- Si(100)-(2×1), with one NH2 and one H on each dimer, and every NH2 on the same side of the row, band of the Si-N stretch of NH2 bonded to Si (2 modes per cell) at the reacting site after the step N-H* + SiMe3(NMe2) → N-SiMe3* + HNMe2, 1.2 nm² cell: r²SCAN+rVV10 (remark: not checked against measurements; the product may have lower forms) infrared intensity I$_{⊥}$ (per cell, field perpendicular to the surface plane) 18 km/mol
- SiO$_{2}$(101) (α-cristobalite, 4.9 single silanols/nm²), band of the C-H stretch of CH bonded to two C and O (one mode per cell) at the reacting site after the step O-HfCl3* + iPrOH → O-HfCl2(OiPr)* + HCl (earlier: HfCl4 binds at O-H and loses Cl as HCl), cell covering 1.6 square nanometres: DFT-PBEsol (remark: not checked against measurements; another conformer than in r2SCAN+rVV10; the product may have lower forms; rough, from few k-points) I$_{IR}$ per cell (in-plane, x + y) 6.3 km/mol